Computed values

| Formula | Space group | System | Theory | Remark | Result | lab value |
|---|---|---|---|---|---|---|
| Ni6SnGeSi | #174 | - | PBE | - | formation energy -0.32 eV/atom | - |
| NaSi | #221 | - | r²SCAN | - | density of states within about 0.2 eV of the Fermi level 0.375 states/eV per atom; mean Fermi velocity 11.54 10⁵ m/s | - |
| CuAlTe2 | - | nanosheet, +3% in-plane uniaxial strain perpendicular to the shortest lattice vector | PW91 | doubtful | uniaxial stress, positive in tension 1.521 N/m | - |
| Si3CSn2 | #156 | +3% (0001) biaxial strain | rev-vdW-DF2 | - | density of states within about 0.2 eV of the Fermi level 0.096 states/eV per atom; energy relative to the unstrained cell 18.17 meV/atom; mean in-plane stress, positive in tension 4.481 GPa | - |
| ScAlN2 | #123 | biaxially strained by +2% in the (110) plane, cell otherwise fixed | PBE | - | energy relative to the unstrained cell 11.75 meV/atom; mean in-plane stress, positive in tension 8.952 GPa | - |
| 2H-CuGaO2 | - | +0.8% (0001) biaxial strain | GW (G0W0@PBEsol) | - | calculated band gap 1.85 eV | unstrained CuGaO2 (phase not stated): optical gap = 3.6 eV (direct absorption edge, at F and L points) |
| zinc-blende AlP | #216 | biaxially strained by +3% in the (111) plane, cell otherwise fixed | PBEsol | - | energy relative to the unstrained cell 22.79 meV/atom; mean in-plane stress, positive in tension 5.648 GPa | - |
| GeSi11 | C2 | +1.5% shear strain between [100] and [010] | Tersoff (force field) | - | energy relative to the unstrained cell 0.982 meV/atom; shear stress 1.039 GPa | - |
| KLaTi2O6 | P4/mmm | - | PBE | - | calculated band gap 1.81 eV | - |
| MgPbO2 | #99 | - | LDA | doubtful: it includes the strain energy of another functional's geometry | formation energy -1.90 eV/atom | - |
| Bi2SeTe2 | - | sheet | HSEsol | doubtful | electron affinity 4.49 eV | - |
| Hg4Se3S | #215 | - | PBEsol | - | volume 28.1 Å³/atom | - |